First-principles data

IrB (space group #194) by r2SCAN meta-GGA => bulk modulus 278 GPa
Sc₃Pt₂AuIn₃ (space group #189) by r2SCAN meta-GGA => bulk modulus 116 GPa
VMoC2 (space group P63/mmc) by GGA-PBE => bulk modulus 319 GPa
Zr₃Be₅Zn (space group #187) by r2SCAN meta-GGA => bulk modulus 122 GPa
Tl4InS3 (space group I4/m) by r²SCAN+rVV10 => bulk modulus 26 GPa
RbScBr3 (space group P63/mmc) by r²SCAN+rVV10 => bulk modulus 22 GPa
marcasite-type OsP₂ by GGA-PBE => bulk modulus 209 GPa
RbK₂Au₃Bi₂ (space group #166) by r²SCAN+rVV10 => bulk modulus 24 GPa
hcp Hf (space group P63/mmc) by GGA-PBE => bulk modulus 107 GPa [measured: bulk modulus 109 GPa (hcp, polycrystal, 298 K)]
Ba₂CeO₄ (space group #74) by r2SCAN meta-GGA => bulk modulus 75 GPa
LaPtSb (space group #186) by r²SCAN+rVV10 => bulk modulus 97 GPa
LuIn₄ (space group #12), no spin by r2SCAN meta-GGA => bulk modulus 58 GPa